DFT (r2SCAN) run on 2H-aluminum monophosphide finished: absorption length at 30.4 nm (TDDFT) = 291.7 nm, absorption length at 58.4 nm (TDDFT) = 61.5 nm, reflectivity at 30.4 nm (TDDFT) = 0.16 %, reflectivity at 58.4 nm (TDDFT) = 5.2 %
DFT (r2SCAN) run on rock-salt scandium monosulphide finished: absorption length at 30.4 nm (TDDFT) = 11.2 nm, absorption length at 58.4 nm (TDDFT) = 13.6 nm, reflectivity at 30.4 nm (TDDFT) = 1.3 %, reflectivity at 58.4 nm (TDDFT) = 18.8 %
DFT (r2SCAN) run on AlB2 in P6/mmm finished: absorption length at 30.4 nm (TDDFT) = 74.7 nm, absorption length at 58.4 nm (TDDFT) = 11.4 nm, reflectivity at 30.4 nm (TDDFT) = 0.76 %, reflectivity at 58.4 nm (TDDFT) = 31.8 %
DFT (r2SCAN) run on V2IrC in R-3m finished: absorption length at 30.4 nm (TDDFT) = 16.0 nm, absorption length at 58.4 nm (TDDFT) = 5.5 nm, reflectivity at 30.4 nm (TDDFT) = 0.67 %, reflectivity at 58.4 nm (TDDFT) = 25.1 %
DFT (r2SCAN) run on IrOsRe6 in P-3m1, No. 164 finished: absorption length at 30.4 nm (TDDFT) = 30.6 nm, absorption length at 58.4 nm (TDDFT) = 3.8 nm, reflectivity at 30.4 nm (TDDFT) = 0.50 %, reflectivity at 58.4 nm (TDDFT) = 47.7 %
DFT (r2SCAN) run on RuWB4 in P-6m2, No. 187 finished: absorption length at 30.4 nm (TDDFT) = 26.0 nm, absorption length at 58.4 nm (TDDFT) = 5.8 nm, reflectivity at 30.4 nm (TDDFT) = 0.75 %, reflectivity at 58.4 nm (TDDFT) = 45.0 %
DFT (r2SCAN) run on RuMoB4 in P-6m2, No. 187 finished: absorption length at 30.4 nm (TDDFT) = 16.8 nm, absorption length at 58.4 nm (TDDFT) = 5.9 nm, reflectivity at 30.4 nm (TDDFT) = 0.92 %, reflectivity at 58.4 nm (TDDFT) = 42.0 %
DFT (r2SCAN) run on ThS in P63/mmc finished: absorption length at 30.4 nm (TDDFT) = 31.4 nm, absorption length at 58.4 nm (TDDFT) = 8.4 nm, reflectivity at 30.4 nm (TDDFT) = 1.4 %, reflectivity at 58.4 nm (TDDFT) = 12.6 %
DFT (r2SCAN) run on Ir4Rh in I4/m, No. 87 finished: absorption length at 30.4 nm (TDDFT) = 12.5 nm, absorption length at 58.4 nm (TDDFT) = 3.5 nm, reflectivity at 30.4 nm (TDDFT) = 2.94 %, reflectivity at 58.4 nm (TDDFT) = 30.4 %
DFT (r2SCAN) run on Re14RuOs in Amm2 finished: absorption length at 30.4 nm (TDDFT) = 37.1 nm, absorption length at 58.4 nm (TDDFT) = 3.9 nm, reflectivity at 30.4 nm (TDDFT) = 0.29 %, reflectivity at 58.4 nm (TDDFT) = 49.6 %
DFT (r2SCAN) run on aluminium monosulfide in P63/mmc, No. 194 finished: absorption length at 30.4 nm (TDDFT) = 447.3 nm, absorption length at 58.4 nm (TDDFT) = 29.6 nm, reflectivity at 30.4 nm (TDDFT) = 0.17 %, reflectivity at 58.4 nm (TDDFT) = 5.7 %
DFT (r2SCAN) run on IrReW6 in Pm-3, No. 200 finished: absorption length at 30.4 nm (TDDFT) = 15.9 nm, absorption length at 58.4 nm (TDDFT) = 4.4 nm, reflectivity at 30.4 nm (TDDFT) = 0.61 %, reflectivity at 58.4 nm (TDDFT) = 39.9 %